Simulation summary

| compound | symmetry | theory | energy of mixing from GaP and GaAs in the F-43m structure [meV/atom] |
|---|---|---|---|
| ordered GaAs0.25P0.75 | No. 215 | PBE | 6.238 |
| CuAu-ordered Ga2AsP | P-4m2 | MS2 | 7.673 |